DFT results

interstitial H near the interface of SiO2 on Si(001) (1.2 Å into the Si from interface 1, bonded to 2 Si at charge +1, bonded to 1 Si at charge -1) was studied in HSE06 (remark: one site in one model; a metastable level; this method missed its lab check), where its 0/-1 CTL referenced to the VBM of amorphous SiO2 equals 4.25 eV and its (0/-1) charge transition level below the CBM of amorphous SiO2 equals 3.22 eV.